Calculated properties

amorphous HfO2 with 6.7 OH per 100 Å² of surface, reaction O-H* + Hf(MeCp)2Me(OMe) → O-Hf(MeCp)2Me* + MeOH (Hf(MeCp)2Me(OMe) = methoxo(methyl)bis(methylcyclopentadienyl)hafnium) at a full inhibitor layer of aniline (bound by aniline + OH* → C6H6N* + H2O; 4.2 per nm²), 1.19 nm² supercell, gas pressure 10 Pa | transition-state theory on ωB97M-V//r²SCAN+rVV10 (remark: not checked against measurements; a surface atom is drawn up, over an unknown barrier; from a constrained structure, not a true saddle; one patch of a glass that a learned potential made; the final products' energy is unknown; with estimated vibrations) | log10(r_net / s⁻¹) per site at 150 °C, competing reactions neglected: -41.1 | log10(r_net / s⁻¹) per site at 250 °C, competing reactions neglected: -34.0 | log10(r_net / s⁻¹) per site at 350 °C, competing reactions neglected: -29.2